Calculated properties

Task: estimate the r2SCAN meta-GGA result for a Zn atom (bonded to 4 O; 3.91 Å from the defect) at an O vacancy (charge +2; the missing O was bonded to 1 In and 2 Zn; nearest metals Zn at 1.9 Å, Zn at 2.2 Å, Zn at 2.6 Å, In at 3.0 Å and In at 3.4 Å) in a-InGaZnO (In:Ga:Zn = 1:1:4) (remark: not checked against measurements; a learned potential made the glass; without the cell's charged background, about 0.2 eV higher per unit of positive charge; with the core hole its sign may differ).
Answer: initial-state Zn 1s binding-energy shift (relative to its element's mean in the defect-free film) -0.54 eV and initial-state Zn 1s binding-energy shift (relative to the same atom without the defect) -0.07 eV

Task: estimate the r2SCAN meta-GGA result for a Zn atom (bonded to 4 O; 3.64 Å from the defect) at an O vacancy holding one H (charge -1; as H on metal; the missing O was bonded to 1 In and 2 Zn; nearest metals Zn at 1.7 Å, Zn at 1.9 Å, In at 2.1 Å, Zn at 3.3 Å and Zn at 3.5 Å) in amorphous In-Zn-O with In:Zn = 1:1 (remark: not checked against measurements; a learned potential made the glass; it may ionize in a larger cell; metals trap two of the electrons, and in HSE06 such forms are almost never as stable as charge +1; without the cell's charged background, about 0.2 eV higher per unit of positive charge; with the core hole its sign may differ).
Answer: initial-state Zn 1s binding-energy shift (relative to its element's mean in the defect-free film) 0.18 eV and initial-state Zn 1s binding-energy shift (relative to the same atom without the defect) 0.07 eV